Computed values

We ran PBEsol on Fe3Co2(110) [P4/mmm, no. 123] (5.9-Å-thick slab) and found that its magnetic moment is 2.30 μB/atom.

We ran rev-vdW-DF2 on Nb2PdSi2 [P4/mbm, no. 127] and found that its density of states within about 0.4 eV of the Fermi level is 0.566 states/eV per atom.

When Ti2CuAl [P3m1, no. 156] is calculated with PBEsol, the density of states within about 0.4 eV of the Fermi level is 0.923 states/eV per atom.

When TiFe4Zn [F-43m, no. 216] is calculated with optB86b-vdW (remark: doubtful), the density of states within about 0.4 eV of the Fermi level is 0.867 states/eV per atom, the spin polarisation near the Fermi level is -7.15 % and the largest spin moment on one atom is 1.711 μB.

When LaPt2AlSi [P4/nmm, no. 129] is calculated with HSE06, the density of states within about 0.4 eV of the Fermi level is 0.538 states/eV per atom.

We ran MACE-MPA-0 (machine-learned potential) on Pd3AuSn [C2/c] and found that its formation energy is -0.37 eV/atom.

When Ti3WCo2 [P4/mmm, no. 123] is calculated with EAM (force field), the lowest optical phonon at the zone centre (negative if imaginary) is 104.2 cm⁻¹.

When Ga2AlN2As(100) [Imm2, no. 44] (6.8-Å-thick slab) is calculated with HSE06 (remark: doubtful: it includes the strain energy of another functional's geometry), the surface energy is 0.90 J/m2.

When Ti16Al15Ge [I4/mmm, no. 139] is calculated with AM05, the density of states within about 0.4 eV of the Fermi level is 0.880 states/eV per atom.

We ran HSE06 on neutral V_Al (site 1 of 7) in Al7P4As3 [Cm, no. 8] (42-atom supercell) and found that its computed widest gap near the Fermi level is 0.866 eV, its computed gap between filled and empty levels is 0.655 eV, its net spin moment of the cell is 3 μB and its largest spin moment on one atom is 0.395 μB.

When Zr4SnC2Se(11-20) [P-6m2, no. 187] (6.8-Å-thick slab) is calculated with r2SCAN, the surface energy is 2.01 J/m2.

When Sc2NiGa [P4/mmm, no. 123] is calculated with PBEsol, the lowest optical phonon at the zone centre (negative if imaginary) is 103.9 cm⁻¹.